Calculated properties

Ga₃CdY₂Ge (Cmcm), (151) surface plane
functional: r2SCAN
E_surf: 0.86 J/m²

RuK₂H₆ (Fm-3m)
functional: r2SCAN+rVV10
modulus of rigidity (G): 9 GPa
Young's modulus (Y): 23 GPa

Ta₂SbO₆F₃ (C2)
functional: HSE06
theoretical bandgap energy: 5.38 eV

Sc₃N₂S (P6₃/mmc)
functional: r2SCAN
modulus of rigidity (G): 124 GPa
Young's modulus (Y): 298 GPa

TiMgCu₂Te₄ (P-42m)
functional: r2SCAN+rVV10
theoretical density: 5.16 g/cm³
energy relative to competing phases: 159 meV atom⁻¹
energy of cohesion: 3.59 eV atom⁻¹

Ac₃Ba₂O₂N₂H (I4/mmm)
functional: r2SCAN+rVV10
theoretical density: 8.13 g/cm³
energy of cohesion: 5.09 eV atom⁻¹
density of states at the Fermi level: 0.266 per eV per atom

Mo₆Li₃NaSe₆S₂ (R3)
functional: r2SCAN+rVV10
ΔHf: -0.91 eV atom⁻¹

Rh₆La₇ (P6₃/m), (12-30) surface plane
functional: r2SCAN
E_vac − EF: 2.17 eV

gallium sesquisulfide (Ga₂S₃) (P-31m)
functional: rev-vdW-DF2
sliding barrier ΔE_slide: 1.40 meV Å⁻²
interlayer sliding barrier (at the harder gap if there are two): 1.40 meV Å⁻²

Yb₂Sr₆As₂Te₅ (R-3m)
functional: HSE06
theoretical smallest valence-to-conduction band separation at the same k-point: 1.65 eV
theoretical Eg^SOC: 1.09 eV

In₂BiO₃F₃ (Pbcm)
functional: r2SCAN+rVV10
theoretical density: 7.62 g/cm³
energy relative to competing phases: 30 meV atom⁻¹
energy of cohesion: 4.34 eV atom⁻¹

K3Sc3PoSe5 (Cm)
functional: r2SCAN
magnetization M: 0.00 μB/atom

InCu₁₆B₁₅S₃₂ (P-4)
functional: r2SCAN
theoretical density: 4.16 g/cm³
energy relative to competing phases: 20 meV atom⁻¹
energy of cohesion: 4.38 eV atom⁻¹

AgVF6 (C2/m)
functional: r2SCANh
ΔHf: -2.57 eV atom⁻¹

ilmenite-type cobalt metatitanate, (0001) surface plane, on: cation
functional: r2SCAN+U
E_ads(H₂O) on a metal or metalloid ion: -0.94 eV
E_ads(NH₃) on a metal or metalloid ion: -1.15 eV
relative energy of adsorption ΔEad(H₂O) − ΔEad(NH₃) at a surface metal or metalloid ion: 0.21 eV

AgCuPd₂ (R-3m), pH: 0
functional: r2SCAN
r²SCAN oxygen adsorption potential: 0.68 V
electrosorption valency γ_O calculated with the r2SCAN functional: -1.9
OH adsorption potential (r2SCAN): 0.84 V
electrosorption valency of OH (r2SCAN): -1.0

Ca₂SrGeS₄ (P2₁/c)
functional: r2SCAN
optical dielectric constant calculated with r2SCAN: 5.48

Mo₄Dy₂LiKO₁₆ (C2/c), (001) surface plane
functional: r2SCAN+rVV10
remark: 4f levels left out
electron affinity Eea calculated with a semilocal XC functional: 3.00 eV
semilocal ionization energy: 6.54 eV

ZnSc3N2 (P63/mmc)
functional: r2SCAN
modulus of rigidity (G): 63 GPa
Young's modulus (Y): 162 GPa

Pt3Ga2Si4 (Imm2), (101) surface
functional: r2SCAN
E_surf: 1.03 J/m²

SnFeV (F-43m)
functional: r2SCAN
magnetization M: 0.25 μB/atom

KPtGa6 (P4/mmm), (101) surface
functional: r2SCAN+rVV10
E_vac − EF: 3.25 eV

Lu2AgGa (Fm-3m)
functional: r2SCAN
compression modulus: 82 GPa

Rb2Ba4Mn5TeO18 (P-3m1)
functional: r2SCAN+U
max. atomic moment: 2.54 Bohr magnetons
μ_0M_s: 0.00 T
energetic preference for ferromagnetism over the lowest-lying alternative ordering: -102 meV per magnetic atom

W₈TaGaSe₃S₁₅ (P-3m1)
functional: r2SCAN+rVV10
modulus of rigidity (G): 35 GPa
Young's modulus (Y): 85 GPa

Sc₂₀CsS₂₂ (Pmm2)
functional: r2SCAN+rVV10
theoretical density: 3.45 g/cm³
energy relative to competing phases: 55 meV atom⁻¹
energy of cohesion: 5.67 eV atom⁻¹
density of states at the Fermi level: 0.40 per eV per atom

CdAl3PbAs5 (P1), (-111) surface
functional: r2SCAN
E_surf: 0.76 J/m²

Bi2CuO4 (P42/mbc)
functional: r2SCAN
theoretical density: 7.71 g/cm³
energy relative to competing phases: 112 meV atom⁻¹
energy of cohesion: 3.88 eV atom⁻¹
lab value: Bi2CuO4 (kusachiite, P4/ncc): density 8.5 g/cm³

WK₂O₃ (Immm)
functional: r2SCAN+rVV10
volume: 15.6 Å3/atom

Ga₃InAs₄ (P-43m), (110) surface plane
functional: r2SCAN+rVV10
E_surf: 0.79 J/m²

In₂C₃N₆ (P321), (01-11) surface plane
functional: r2SCAN+rVV10
remark: may be polar
E_surf: 0.72 J/m²

Sn₂Ac₂O₇ (Fd-3m)
functional: r2SCAN
theoretical density: 8.18 g/cm³
energy relative to competing phases: -105 meV atom⁻¹
energy of cohesion: 5.80 eV atom⁻¹